First-principles data

compound	symmetry	method	B0 [GPa]
HfRuN	P4/nmm	DFT-PBEsol	280
Ir2CuTa	Fm-3m, No. 225	DFT-PBEsol	287